Calculated properties

Si(001)-(2×1):H surface, apart from the reacting sites, reaction Ge2H6(g) → GeH3* + GeH3* (dissociative adsorption) at neighbouring atoms of two dimers in one row (bare Ge and bare Ge), surface supercell of 2.36 nm² by r²SCAN+rVV10 (remark: not checked against measurements) → pre-reaction adsorption energy, negative when bound -0.47 eV, E(product) − E(separated reactants) -2.41 eV
acid hydrolysis of the Si–O bond in the SiO2 cluster model Si(OH)2F-OSiH3 by aqueous H3O⁺, extra explicit waters: 4, etchant: 1 M, mechanism: associative by ωB97M-V/SMD//B3LYP-D4 (remark: this method missed its lab check; the change with temperature is unreliable; probably too high, as the hydronium must stay beside the bond) → Δ‡G at 80 °C (greatest increase from the reactants or any preceding local minimum) 84.0 kJ mol⁻¹, decadic logarithm of the Eyring–Polanyi rate per bond in s⁻¹ at 80 °C with etchant at 1 mol dm⁻³ 0.4, Δ‡G at 160 °C (greatest increase from the reactants or any preceding local minimum) 102.4 kJ mol⁻¹, decadic logarithm of the Eyring–Polanyi rate per bond in s⁻¹ at 160 °C with etchant at 1 mol dm⁻³ 0.6
Cu(111) with adsorbed MoO2Cl2 and no other surface species or termination layer, coverage 1.14 per nm², reacted: split into MoO2Cl (on Cu) and Cl (on Cu), 1 Mo-Cl bond opened by vdW-DF2 (remark: the same calculation in r2SCAN+rVV10 missed its lab check; other products may be lower) → reactive adsorption energy E_ads vs. gas-phase adsorbate (more negative = stronger binding) -0.66 eV
pristine RuAl(110), O atom (bonded to H and C, and to Ru of the surface) of intact adsorbed acetic acid, surface coverage 1.00 nm⁻² by r²SCAN ΔSCF on r²SCAN+rVV10 geometries (remark: not checked against measurements) → XPS chemical shift of O 1s vs. O bonded to H and C in the free AcOH molecule, corrected by adding the adsorbate-free surface's work function -2.21 eV, initial-state part of the O 1s shift (relative to O bonded to H and C in gaseous AcOH, after adding the adsorbate-free surface's work function) 1.17 eV, final-state (screening) part of the O 1s shift (relative to O bonded to H and C in gaseous AcOH, after adding the adsorbate-free surface's work function) -3.38 eV
ZrSiO4 (I41/amd), Zn on Zr's site, with the pure elements as reservoirs by rev-vdW-DF2 with HSE06 band edges (remark: not checked against measurements) → formation energy (EF = Eg/2) 7.77 eV, favoured charge state with the Fermi energy at the middle of the band gap -2 e
gas-phase dissociative electron attachment e⁻ + AlCl2(SMe) → AlCl2⁻ + SMe by ωB97M-V//ωB97X-D3(BJ) (remark: not checked against measurements) → thermochemical threshold Eth(0 K) 1.40 eV
the reaction Al(CH3)Br* → Al(CH3)* + Br* on Mo(111) by harmonic transition-state theory on RPBE//rev-vdW-DF2 → log10 of the rate constant of the forward reaction in s⁻¹ at 200 °C 11.3, log10 of the rate constant of the forward reaction in s⁻¹ at 300 °C 11.5, log10 of the rate constant of the forward reaction in s⁻¹ at 400 °C 11.6, log10 of the reverse reaction rate per site in s⁻¹ at unit coverages and 300 °C 8.4
bare Si(100), with buckled dimers (p(2×2)), N atom (bonded to 2 C and Si, and to Si of the surface) of intact adsorbed SiH3(NMe2), coverage 0.85 per nm² by r²SCAN ΔSCF on r²SCAN+rVV10 geometries (remark: not checked against measurements; at best metastable, as a reacted form is lower) → core-level N 1s binding-energy shift (relative to N bonded to 2 C and Si in gaseous SiH3(NMe2)) 0.79 eV, initial-state part of the N 1s shift (relative to N bonded to 2 C and Si in gaseous SiH3(NMe2)) 3.17 eV, final-state (screening) part of the N 1s shift (relative to N bonded to 2 C and Si in gaseous SiH3(NMe2)) -2.38 eV
isolated system of one neutral barium atom and one neutral bismuth atom, lowest-lying state found, central collision (b = 0), energy in the centre-of-mass frame by scalar-relativistic Hartree-Fock (remark: not checked against measurements) → r_min(E = 300 eV) 1.078 Å, r_min(E = 1000 eV) 0.802 Å, r_min(E = 3000 eV) 0.586 Å
bilayer of α-In2Se3-type Ga2Se3 (fourfold side down) midway between AbBcA BcCaB and AbBcA CaAbC stacking, site order: bottom to top, uppercase = anion by LDA (remark: not checked against measurements; rough, as the gap is nearly or fully closed) → energy relative to AbBcA BcCaB stacking 21.74 meV per unit cell, d_int (distance between the layers' facing atomic planes) 3.179 Å, electrostatic potential jump from the vacuum below to the vacuum above -2143.2 mV
amorphous InGaZnO4, O atom (of those within 4 Å) whose 1s level changes most at an O vacancy (charge 0) by r2SCAN (remark: such values missed their lab check; a learned potential made the glass; some sites may ionize in a larger cell; some sites include a lasting rearrangement of the glass) → size of the quadrupole coupling C_Q of ¹⁷O (mean over the 5 sites where it's bonded to 1 In, 1 Ga and 2 Zn) 2.47 MHz, mean magnitude of the ¹⁷O quadrupolar coupling constant C_Q over the 4 sites coordinated by 1 In and 3 Zn 2.59 MHz
N-substituted o-ZrO2 (Pca2₁, polar) with N on 3.12% of anion sites and compensating vacancies on 1.56% of O sites, monodomain (111) epilayer, biaxial strain ε∥ = -2%, Zr32O61N2 cell, longest lattice axis as 1, direction of P from the fluorite parent as 3 by PBEsol (remark: not checked against measurements) → stiffness coefficient C44 78 GPa, stiffness coefficient C55 81 GPa, stiffness coefficient C66 115 GPa
α-quartz silica, Cd_Si defect, ground-state configuration in each charge state by DD-r²SCAN (remark: not checked against measurements) → lowest principal elastic dipole moment at charge -2 and EF = Ev (positive sign: defect expands the lattice) 0.7 eV, elastic dipole P_mid (intermediate eigenvalue, positive for outward expansion of the crystal), charge -2, EF = VBM 2.8 eV, maximum eigenvalue of the elastic dipole tensor Pij for q = -2 and EF = E_VBM (positive = expansive) 11.7 eV
Si(SiH3)2(OH)-SiH3 + HO2⁻ reaction in water (Si–Si bond oxidation, silicon cluster model), 2 extra explicit H2O, [etchant] = 1 M, multistep oxidation pathway by ωB97M-V/C-PCM//B3LYP-D4 (remark: this method missed its lab check) → reactant-complex free energy at 25 °C, referenced to the free reactants -12.3 kJ mol⁻¹, G(TS1) − G(separated reactants) for Si–O formation at 25 °C 9.8 kJ mol⁻¹, ΔGIM relative to the sum of the isolated reactants (adduct intermediate, T = 25 °C) -2.7 kJ mol⁻¹, ΔG(25 °C) for separated reactants → TS2 (Si–Si and O–O cleavage with Si–O formation and H transfer) 2.9 kJ mol⁻¹, Gibbs energy ΔG of the post-reactive complex relative to the reactants at infinite separation (25 °C) -538.7 kJ mol⁻¹
clean W(110), reaction TiCl4 → TiCl2* + Cl* + Cl* (in which further bonds part too), in-plane cell area 1.13 nm², pressure of the gas 10 Pa by transition-state theory on rev-vdW-DF2//r²SCAN+rVV10 (remark: this method missed its lab check on sticking probabilities; an upper limit; no saddle was found; other bonds change too) → log10 of the net rate per site in s⁻¹ at 150 °C, for this reaction in the absence of competing ones 4.3, log10 of the net rate per site in s⁻¹ at 250 °C, for this reaction in the absence of competing ones 4.2, log10 of the net rate per site in s⁻¹ at 350 °C, for this reaction in the absence of competing ones 4.2, log10 of the net rate per site in s⁻¹ at 450 °C, for this reaction in the absence of competing ones 4.2
RhSi (Pnma), H migration by the interstitial mechanism, no tunneling, in the fastest direction, nearly isotropic, under 1 bar of H2, as if the solution stayed dilute and no compound formed by r²SCAN+rVV10 + harmonic transition-state theory on rescaled r²SCAN geometries and vibrations (remark: not checked against measurements) → log10 P (permeability in atoms/m/s, T = 100 °C) 4.5, log10 P (permeability in atoms/m/s, T = 400 °C) 11.1, log10 P (permeability in atoms/m/s, T = 800 °C) 14.2
amorphous Si3N4 with 4.3 NH2 and 4.3 NH per nm², reaction N-H* + Ru(PhEt)(Et-chd) → N-Ru(Et-chd)(PhEt·H)* (Ru(PhEt)(Et-chd) = (1-ethyl-1,4-cyclohexadiene)(ethylbenzene)ruthenium) at a full inhibitor layer of acetic acid (bound by AcOH + NH2* → C2H3O2* + NH3; 4.3 per nm²), 1.16 nm² cell, gas at 10 Pa by transition-state theory on optB88-vdW//r²SCAN+rVV10 (remark: not checked against measurements; crowded by its periodic images; its edge-sharing tetrahedra may be unusually reactive; one patch of a glass that a learned potential made; the product can fall back, so it assumes a further step that takes 1 s; the slab has a lower form; with estimated vibrations) → log10 of the net rate per site in s⁻¹ at 150 °C, for this reaction in the absence of competing ones -34.1, log10 of the net rate per site in s⁻¹ at 250 °C, for this reaction in the absence of competing ones -30.5, log10 of the net rate per site in s⁻¹ at 350 °C, for this reaction in the absence of competing ones -28.2
clean NiSi(010) (Pnma setting, b the shortest axis), O atom (bonded to C; one of 2 alike) of intact adsorbed CoCp(CO)2, surface coverage 0.89 nm⁻² by r²SCAN on r²SCAN+rVV10 geometries (remark: the thin slab distorts; the surface is metastable, as it has a lower form; partly dissociated, with a bond stretched by over 18%; a bond of the surface opens) → ground-state q_Bader(O) -1.14 e, QTAIM charge of O in the presence of the core hole, including the hole's charge -0.74 e, increase in the adsorbate's Bader electron population with the core hole (an overestimate of the charge transfer) 0.93, difference between the highest and lowest initial-state O 1s shifts of like atoms 0.29 eV
CH3C(CH2)NCH_ads → CH3C(CH)NCH_ads + H_ads on silicon-terminated CoSi2(111) by optB88-vdW//rev-vdW-DF2 (remark: not checked against measurements) → energy of reaction with all species adsorbed separately -0.11 eV
the gas-phase reaction SiH3(tBu) → SiH2 + isobutane by transition-state theory on ωB97M(2)//PBE0-D3(BJ) (remark: not checked against measurements) → log10 of the high-pressure-limit rate constant in s⁻¹ at 200 °C -18.5, log10 of the high-pressure-limit rate constant in s⁻¹ at 300 °C -12.9, log10 of the high-pressure-limit rate constant in s⁻¹ at 400 °C -8.9
gaseous TeH(NCO)⁻, doublet, anion of: hydrido(isocyanato)tellurium by ωB97X-D3(BJ) → ZPE 0.483 eV, lowest vibrational frequency in the harmonic approximation 54 cm-1, ω_max (harmonic) 2209 cm-1
monoclinic ZrO2 (P21/c), N on O's site next to a vacancy of O, charge 0, spin 1/2, on the O site with 4 Zr at a mean 2.21 Å and the O site with 3 Zr at a mean 2.09 Å, about C1 symmetry, nucleus: Zr with 5 O at 2.09 to 2.18 Å and 1 N at 2.12 Å, 4.14 Å from the atom with the most spin by r²SCAN on HSE06 geometries (remark: hardly checked against measurements for such a metal; the orbital term is left out, and may be large; the isotropic part lacks core polarization; in a test radical the isotropic part was over 25% off the all-electron value) → ⁹¹Zr anisotropic hyperfine coupling constant b (A∥ = a + 2b) -6.86 MHz
diamond (carbon), Fe_C defect, total spin moment of 1 μB in the +1 charge state and 0 μB in the 0 charge state by r2SCAN (remark: one charge would lose its carrier to a band; such barriers missed their lab check, and real ones can be far lower) → hole capture barrier Eb (classical, CCD, initial charge state q = 0) 0.05 eV, Marcus activation energy for hole capture by the defect in charge state 0 0.05 eV
reaction ZrCl2(NH2)(g) + e⁻ → ZrCl(NH2)⁻(g) + Cl(g) by r²SCAN-D4//ωB97X-D3(BJ) (remark: not checked against measurements) → thermochemical threshold Eth(0 K) 4.73 eV
Pca2₁ HfO2 with 6.25% Er on cation sites, compensated by vacancies on 1.56% of O sites, single-domain (001) epitaxial film at +2% in-plane biaxial strain, single Hf30Er2O63 SQS, 1 ∥ long axis, 3 ∥ polarization defined relative to the fluorite phase by r2SCAN (remark: not checked against measurements) → d33,f (clamped film, out-of-plane) -5.68 pm/V
3C-silicon carbide (F-43m), Co_C defect, q = +1, Co relaxed off-site to a vacancy–interstitial-like geometry, no electron–phonon scattering, defect density 1e20 cm⁻³ by PBEsol (partly with r²SCAN force constants) + T-matrix and Boltzmann transport (remark: the same calculation in r2SCAN missed its lab check on dopants that give free carriers; the defect's scattering is probably a little low; may not be converged in the phonon mesh; from a small supercell, whose images affect the defect strongly; rough, as a distortion around the defect is nearly unstable) → relative decrease in lattice thermal conductivity κL at room temperature 74 %, defect-induced thermal resistivity at room temperature 5.9 m K/kW
tetragonal Ge3IrSr (I4mm), crystal structure from r2SCAN by LAK → ρ₀λ product along a (constant mean free path approximation) 24.3 ×10⁻¹⁶ Ω m², ρ₀λ product along c (constant mean free path approximation) 14.1 ×10⁻¹⁶ Ω m², product of bulk resistivity and electron mean free path ρ0λ (constant λ, conductivity averaged over directions) 19.6 ×10⁻¹⁶ Ω m²
amorphous indium-gallium oxide (1:5 In:Ga), O atom (bonded to 1 In and 2 Ga; 3.82 Å from the defect) at an O vacancy (charge 0; the missing O was bonded to 2 In and 2 Ga; nearest metals In at 2.0 Å, In at 2.0 Å, Ga at 2.1 Å, Ga at 2.5 Å and Ga at 3.1 Å) by LAK on r²SCAN geometries (remark: such values missed their lab check; a learned potential made the glass) → nuclear quadrupole coupling constant C_Q of ¹⁷O 5.02 MHz
Ru(CH2CHCH2)(CH2CHCH) adsorbed on Ru(0001) by optB88-vdW//rev-vdW-DF2 (remark: the same calculation in rev-vdW-DF2 missed its lab check) → E_form (ref. Ru(s), CH4(g), H2(g)) 4.92 eV
perovskite SrTiO3 with 3 Ba for Sr in 4 formula units, lowest arrangement found, (001) film at -3% biaxial strain, space group P4mm, pseudocubic axes a ≤ b, single domain at 0 K and fixed strain by r²SCAN+rVV10 with PBEsol's Born charges and ε∞ (remark: this method missed its lab check; for one orientation of the dopants; the cell is polar, so this may be a frozen ferroelectric's response; omits the quantum motion that keeps real SrTiO3 non-polar) → average total (electronic + ionic) dielectric constant 56.6, static relative permittivity along the film normal 21.2, static dielectric constant along a 74.3, static dielectric constant along b 74.3, static k value in the c direction 21.2
a-HfO2 on a-InGaZn4O7, In atom (bonded to 6 O at 2.14 to 2.38 Å; 4.6 Å into the amorphous InGaZn4O7 from the interface) in a stack by HSE06 (remark: one small model of the interface) → In IAO charge (ground state) 1.08 e
the Σ3 (112)[1-10] symmetric tilt grain boundary in rock-salt TaC by r2SCAN → nearest-neighbor C-C distance (shortest) 2.33 Å, minimum C–Ta separation 2.08 Å, nearest-neighbor Ta-Ta distance (shortest) 2.68 Å